formula, symmetry, system, method, remark, vertical emission energy for radiative capture of an electron by the defect in charge state 0 [eV]
monoclinic hafnium oxide, P2_1/c, "pair made of strontium on the hafnium site and the hydrogen interstitial, total magnetic moment 1 μB for q = 0 and 0 μB for q = -1", HSE06, one charge is never the lowest (negative U); such energies were too low in their lab check, 3.14